Calculated properties

hexagonal BN (0001) covered by orthorhombic BaGeO3 (001) by r2SCAN+rVV10 → work of separation 0.387 J/m^2, shortest nearest-neighbor distance across the interface 1.57 Å, interface dipole Δ -0.859 eV
rhombohedral Bi2Se3 (0001) on orthorhombic Ba2ZnSb2 (110) by r2SCAN+rVV10 with HSE06 band edges → valence band step from Ba2ZnSb2 to Bi2Se3 -1.38 eV, conduction band step from Ba2ZnSb2 to Bi2Se3 -1.77 eV
cubic InAs (110) covered by cubic NaBr (100) by r2SCAN+rVV10 → work of separation 0.309 J/m^2, shortest nearest-neighbor distance across the interface 2.94 Å, interface dipole Δ -0.705 eV
rhombohedral Sb2Te3 (0001) on trigonal ZrSe2 (0001) by r2SCAN+rVV10 with HSE06 band edges → valence band step from ZrSe2 to Sb2Te3 0.767 eV, conduction band step from ZrSe2 to Sb2Te3 0.133 eV
orthorhombic AgCuS (010) covered by tetragonal Ta2Si (101) by r2SCAN+rVV10 (remark: this method failed a lab check: work of separation) → work of separation 2.53 J/m^2
Pnma SrCO3(001) on P63/mmc MoTe2(0001) by r2SCAN+rVV10 with HSE06 band edges → valence band step from MoTe2 to SrCO3 -1.46 eV, conduction band step from MoTe2 to SrCO3 3.73 eV
fcc Co (111) covered by hexagonal Ru (0001) by r2SCAN+rVV10 → work of separation 4.90 J/m^2, shortest nearest-neighbor distance across the interface 2.35 Å, contact potential difference Φ(Ru) − Φ(Co) -0.226 eV
cubic TiN (100) covered by C15 YPt2 (110) by r2SCAN+rVV10 → work of separation 1.90 J/m^2, shortest nearest-neighbor distance across the interface 2.18 Å, contact potential difference Φ(YPt2) − Φ(TiN) 1.66 eV
antifluorite K2Te (110) on cubic Ge (100), coincidence cell 4 by r2SCAN+rVV10 with HSE06 band edges → valence band step from Ge to K2Te -1.57 eV, conduction band step from Ge to K2Te 0.545 eV
tetragonal InGaAs2 (100) [zincblende (110)] covered by tetragonal W2B (211) by r2SCAN+rVV10 (remark: this method failed a lab check: work of separation) → work of separation 2.21 J/m^2
zircon-type HfSiO4 (101) on cubic C (100) by r2SCAN+rVV10 with HSE06 band edges → valence band step from C to HfSiO4 -2.69 eV
tetragonal ZrO2 (100) on cubic Tm2O3 (110) by r2SCAN+rVV10 with HSE06 band edges (remark: 4f levels left out) → valence band step from Tm2O3 to ZrO2 0.144 eV, conduction band step from Tm2O3 to ZrO2 0.192 eV
P3121 GeO2(10-10) on Cmcm Ta3N5(110) by r2SCAN+rVV10 → work of separation 2.18 J/m^2, shortest nearest-neighbor distance across the interface 1.82 Å, interface dipole Δ 0.820 eV
double perovskite Ca3WO6 (010) on cubic ErNiSb (110) by r2SCAN+rVV10 with HSE06 band edges (remark: 4f levels left out) → valence band step from ErNiSb to Ca3WO6 -4.07 eV, conduction band step from ErNiSb to Ca3WO6 0.149 eV
rhombohedral RbYS2 (10-14) covered by hexagonal SrIn2P2 (10-10) by r2SCAN+rVV10 → work of separation 0.458 J/m^2, shortest nearest-neighbor distance across the interface 2.64 Å, interface dipole Δ 1.17 eV
Fm-3m Cu(100) on Pna21 ZnSiN2(100), fit 2 by r2SCAN+rVV10 → shortest nearest-neighbor distance across the interface 1.93 Å, interface dipole Δ -0.165 eV
rhombohedral BaGeF6 (01-12) covered by rhombohedral Ga2O3 (10-11) by r2SCAN+rVV10 → work of separation 0.648 J/m^2, shortest nearest-neighbor distance across the interface 1.97 Å, interface dipole Δ 0.763 eV
P63/mmc AuSn(10-10) on I-42d AgAlSe2(110) by r2SCAN+rVV10 (remark: this method failed a lab check: work of separation) → work of separation 0.944 J/m^2
P-6m2 TaN(10-10) on Fm-3m Rh(100) by r2SCAN+rVV10 → work of separation 3.57 J/m^2, shortest nearest-neighbor distance across the interface 2.05 Å, contact potential difference Φ(TaN) − Φ(Rh) 0.244 eV
Pd (110)–ML ZrSe3 interface by r2SCAN+rVV10 (remark: the sheet didn't stay whole) → unrelaxed work of separation W_sep 2.31 J/m^2, interfacial separation d_int 1.63 Å, contact work function 4.89 eV, change in E_vac after adding the 2D layer 0.0331 eV
Mo (110)/orthorhombic perovskite-type SrHfO3 (001) by r2SCAN+rVV10 with HSE06 band edges → n-SBH 1.42 eV
rhombohedral MoS2 (0001) covered by hexagonal NbSe2 (0001) by r2SCAN+rVV10 → shortest nearest-neighbor distance across the interface 3.40 Å, interface dipole Δ 0.414 eV
AsTeSe2 (P1) by r2SCAN+D4 → mean atomic volume 33.6 Å³/atom
monoclinic Al2Ge2O7 (11-1) covered by fcc Au (111) by r2SCAN+rVV10 (remark: this method failed a lab check: work of separation) → work of separation 0.529 J/m^2